DFT results

At the hybrid DFT (HSE06) level, Rh2TeO6 (space group Pnnm, #58) (temperature: 300) shows a highest principal lattice thermal conductivity at room temperature from the Peierls–Boltzmann equation with the HSE06 hybrid functional of 41.72 W/m-K, an average isotopically pure lattice thermal conductivity at room temperature (BTE, HSE06) of 32.74 W/m-K, a τ_4ph⁻¹/τ_tot⁻¹ for heat-carrying phonons at room temperature (HSE06, Boltzmann equation) of 13.0 %, a phonon mean free path at which the normalized cumulative κ_L reaches 0.5 (BTE with HSE06, T = 300 K) of 58.9 nm, a BTE-calculated a-axis lattice thermal conductivity κ_L at room temperature at the HSE06 level of 25.38 W/m-K and a b-axis lattice thermal conductivity at room temperature (HSE06, phonon BTE) of 28.58 W/m-K.
According to hybrid DFT (HSE06), Sc2SeS2 (space group Immm, #71) has a highest principal lattice thermal conductivity at room temperature from the Peierls–Boltzmann equation with the HSE06 hybrid functional of 12.42 W/m-K.